Computed values

[DD-PBE0 on HSE06 geometries] cubic indium sesquioxide, complex of an Al atom occupying an In lattice site and a Mg atom occupying an In lattice site, charge 0, spin 1/2, on the In site with 6 O at a mean 2.18 Å and the In site with 6 O at a mean 2.19 Å, about C1 symmetry, nucleus: In with 6 O at 2.10 to 2.26 Å, 3.93 Å from the atom with the most spin (remark: a lower, rearranged state exists): quadrupolar coupling constant CQ of ¹¹⁵In = 135 MHz, spin density integrated over the atom's Voronoi cell = -0.001 electrons